Simulation summary

Compound & System & Theory & Result \\
\hline
gaseous S(OEt)2⁺ & doublet, cation of: diethoxosulfur & ωB97X-D3(BJ) & Hirshfeld charge on the S atom 0.52 e; Hirshfeld charge on each ethoxo ligand 0.24 e; Hirshfeld spin population on the S atom 0.61; lowest Hirshfeld spin population on one ethoxo ligand 0.17; highest Hirshfeld spin population on one ethoxo ligand 0.21 \\
gaseous S(NEtMe)2⁺ & doublet, cation of: bis(ethylmethylamido)sulfur & ωB97X-D3(BJ) & Hirshfeld charge on the S atom 0.33 e; least positive Hirshfeld charge on one ethylmethylamido ligand 0.23 e; most positive Hirshfeld charge on one ethylmethylamido ligand 0.44 e; Hirshfeld spin population on the S atom 0.39; lowest Hirshfeld spin population on one ethylmethylamido ligand 0.06; highest Hirshfeld spin population on one ethylmethylamido ligand 0.55 \\